Compound; System; Functional; Remark; Transition level above valence band of 4H-SiC (+2/+1) [eV]
C_Si defect near the SiO2/4H-SiC interface, polar-face model 3; Si-face (0001) 4H-SiC/SiO2 interface 1, 0.8 Å into the 4H-SiC, 3C+1O coordination; HISS; "one site in one model; a metastable level in HSE06; its rebonding leaves an atom further out short of a bond; the same calculation in HSE06 missed its lab check"; 0.56